First-principles data

Q: What does PBEsol+D3(BJ) give for Ga2Al2CdMgO8 (Imm2, no. 44) (remark: doubtful: it includes the strain energy of another functional's geometry)?
A: The energy of mixing from MgCdGa4O8 and MgCdAl4O8 in the F-43m structure is 3.127 meV/atom.

Task: estimate the PBEsol result for Ga3AlCdMgO8 (R3m, no. 160).
Answer: energy of mixing from MgCdGa4O8 and MgCdAl4O8 in the F-43m structure 3.581 meV/atom